Calculated properties

compound	space group	case	theory	result
orthorhombic Cr1 Mn2 O8 V2	Cmce, no. 64	-	DFT-r2SCAN	maximum site-projected spin moment 4.460 μB
rhombohedral C5 Hf2 Nb1 Ti2	R3m, no. 160	+1.5% (0001) biaxial strain	MACE-MPA-0 (machine-learned potential)	energy difference ΔE with respect to the unstrained lattice 8.433 meV per atom; half-trace of the in-plane stress tensor (compression negative) 7.754 GPa